Calculated properties

[HSE06 on r2SCAN geometries] low-density amorphous InGaZnO4 (5.24 g/cm³), Ga atom (bonded to 4 O; 3.05 Å from the defect) at an O vacancy (charge +2; the missing O was bonded to 2 Ga and 1 Zn; nearest metals Zn at 2.8 Å, Ga at 3.0 Å, Ga at 3.1 Å, Ga at 3.1 Å and Zn at 3.1 Å) (remark: such values missed their lab check; a learned potential made the glass; includes a lasting rearrangement of the glass): quadrupole coupling C_Q of ⁷¹Ga = -22.1 MHz